Formula; Space group; System; Theory; Remark; Energy of substitution [eV]
Ge3Si3N8; Imm2; Sb_Si defect (6-fold site), site fraction 1/6; DFT-LDA; doubtful: it includes the strain energy of another functional's geometry; 6.7